gas-phase reaction Al(C2H5)I2 → AlHI2 + C2H4
functional: optB88-vdW//PBE0-D3(BJ)
remark: the same calculation in ωB97M-V missed its lab check
ΔHr(T = 298 K): 121.5 kJ/mol